- yttrium-doped wurtzite AlN (41.7% of cation sites), fully relaxed Al28Y20N48 supercell, one special quasi-random structure: r2SCAN static permittivity perpendicular to c (at fixed strain) 11.23, static permittivity along c (at fixed strain) 14.46
- amorphous In-Ga-Zn oxide (In:Ga:Zn = 3:1:2), O atom (bonded to 2 In and 2 Zn at 1.91 to 2.29 Å), defect-free, quenched sample 4: HSE06 on r2SCAN geometries (remark: such values missed their lab check; a learned potential made the glass; the sign means little, as η is near 1) quadrupole coupling C_Q of ¹⁷O 1.94 MHz
- SiI2 adsorbed on Si-terminated t-MoSi2(112): rev-vdW-DF2 (remark: a pose with a barely broken bond is lower; some starts fell apart, so it may be short-lived) zero-point energy change on adsorption 0.04 eV, net Bader charge on the adsorbate -0.23 e, work function change on adsorption (one adsorbate per 1.24 nm²) 0.32 eV, highest harmonic wavenumber of the adsorbate 376 cm-1
- β-Ga2O3:Zr (C2/m) with [Zr] = 3.2×10²¹ cm⁻³ (8.33% of the Ga sites), periodically repeated neutral dopants, site with 6 O neighbors, r2SCAN lattice constants of the pristine host, no SOC: HSE06 on r2SCAN geometries (remark: this method missed its lab check) optical effective mass of the electrons 0.638 m_e, unscreened plasma energy 2.62 eV
- MoI adsorbate on Mo(111): RPBE//rev-vdW-DF2 (remark: the same calculation in rev-vdW-DF2 missed its lab check) formation energy (against Mo(s), HI(g) and H2(g)) -1.88 eV
- gas-phase reaction AlH2Br → AlH + HBr: transition-state theory on r2SCAN-D4//PBE0-D3(BJ) with Lindemann falloff (remark: the same calculation in ωB97M-V missed its lab check on main-group rates; the saddle lies below the separated products) log10 of the rate constant in s⁻¹ (300 °C, in 100 Pa of N2) -15.0
- NH2/NH-terminated β-Si3N4(10-10) with 4.5 NH2 nm⁻² and 4.5 NH nm⁻², C atom (in C6H18HfN3; bonded to 3 H and N; one of 6 alike) of the adsorbed product of the step N-H* + Hf(NMe2)4 → N-Hf(NMe2)3* + HNMe2, areal coverage of 0.76 per square nanometer: r2SCAN ΔSCF on r2SCAN+rVV10 geometries (remark: its lab check passed, but had no case like this; the product may have lower forms) core-level C 1s binding energy (from the vacuum level of the adsorbate-free surface, calibrated to one measured line) 289.46 eV
- OH-terminated α-Al2O3(0001) with a bridging-OH coverage of 15.3 per nm², reaction O-H* + O-MoF5* → (O)2MoF4* + HF (later ligand exchange; following O-H* + MoF6 → O-MoF5* + HF; the grafted Mo is bonded to one O of the surface), surface supercell of 1.37 nm²: transition-state theory on r2SCAN+rVV10 (remark: this method missed its lab check on barriers; a higher saddle may lie on the way; a lower path may exist) log10 of the rate constant of crossing the barrier in s⁻¹ (100 °C) -5.9, log10 of the rate constant of crossing the barrier in s⁻¹ (200 °C) -2.2, log10 of the rate constant of crossing the barrier in s⁻¹ (300 °C) 0.2, log10 of the rate constant of crossing the barrier in s⁻¹ (400 °C) 1.9
- amorphous SrTiO3, reaction Ti-O + H2O → Ti-OH + H-O of one molecule with one Ti-O bond, at one 1.78 Å bond picked as typical, with the attacked Ti bonded to 4 O, and the leaving O to 1 Ti and 3 Sr at angles of 99°, 108° and 133° to the bond: rev-vdW-DF2 on r2SCAN+rVV10 geometries (remark: the same calculation in r2SCAN+rVV10 missed its lab check on reaction energies; a learned potential made the glass; other bonds change too; the search is unsure in glasses with a metal; the attacked bond doesn't fully break) reaction energy (from the free gas and the empty glass, negative if favourable) 0.08 eV
- CH2 adsorbed on bare C54-TiSi2(001), coverage 0.64 per nm², intact: r2SCAN+rVV10 (remark: not checked against measurements; the thin slab distorts; the surface is metastable, as it has a lower form) adsorption energy (negative if bound) -4.54 eV
- amorphous InGaZnO4 generated with a cooling rate of 270 K/ps, O atom (neighbours Ga at 1.92 Å (which has 4 O), Zn at 2.03 Å (4 O), Zn at 2.07 Å (3 O), In at 2.12 Å (5 O); 2.48 Å from the defect) at an O vacancy (charge 0; the missing O was bonded to 2 In and 1 Zn; nearest metals Zn at 1.7 Å, In at 1.9 Å, In at 2.4 Å, Zn at 2.9 Å and Zn at 3.1 Å): LAK ΔSCF on r2SCAN geometries (remark: not checked against measurements; a learned potential made the glass) core-level O 1s binding-energy shift (relative to its element's mean in the defect-free film) 0.51 eV
- wurtzite GaN with Zn on 12.5% of the cation sites and Ti on 12.5% of the cation sites, stress-free, one quasi-random Ga36Zn6Ti6N48 cell, single domain: r2SCAN (remark: the same calculation in r2SCAN+rVV10 missed its lab check) piezoelectric constant d33 3.9 pm/V, piezoelectric constant d31 -1.8 pm/V, piezoelectric constant d15 -2.5 pm/V, piezoelectric constant d33,f of a clamped film (along c) 2.73 pm/V